SevenNet-l3i5 (machine-learned potential) run on InGa6P3As4 (R3m) finished: heat of formation = -0.3 eV/atom